{"compound": "SnCa2Ge2", "space_group": "P4/mbm", "method": "r2SCAN", "superconducting gap Δ [meV]": 0.23, "relative spread of SC gap values [%]": 48, "London penetration length [nm]": 59, "coherence length [nm]": 390, "phonon-enhanced Sommerfeld coefficient [mJ/(K² mol of formula units)]": 7.0, "density of states at the Fermi level for both spins [per eV per atom]": 0.38}
{"compound": "Fe2TiSi", "space_group": "Fm-3m", "system": "at 600 K", "method": "r2SCAN", "wavenumber below which vibrational modes carry 50% of the heat current [cm-1]": 214, "wavenumber below which vibrational modes carry 90% of the heat current [cm-1]": 309}
{"compound": "Lu4Zr3O12", "space_group": "P1", "method": "r2SCAN", "rate of change of band-gap energy with temperature at 300 K [meV/K]": -0.79, "band gap ZPR [meV]": -804, "vibrational correction to the energy gap at 300 K including zero-point motion [meV]": -929, "E_g(300 K) − E_g(0 K) [meV]": -125, "average high-frequency dielectric constant ε_∞": 4.30}
{"compound": "CdAg4Ge2S7", "space_group": "Cc", "method": "r2SCAN", "remark": "signs depend on the cell's orientation", "piezoelectric tensor component e31 [C/m2]": 0.16, "piezoelectric tensor component e32 [C/m2]": -0.21, "piezoelectric tensor component e33 [C/m2]": -0.18, "piezoelectric tensor component e35 [C/m2]": 0.24}